Calculated properties

a freestanding (001)-oriented film of GeO2 in the α-PbO2 structure (Pbcn, 5 cation layers thick) (indexed on a 4.3 × 5.3 × 4.8 Å cell, bare) was studied in r2SCAN+rVV10 (remark: not checked against measurements), where its surface stress along the cell's 4.30 Å edge (positive if tensile) equals -0.94 N/m, its surface stress perpendicular to the cell's 4.30 Å edge (positive if tensile) equals -5.67 N/m and its magnitude of the shear surface stress along the cell's 4.30 Å edge equals 0.00 N/m.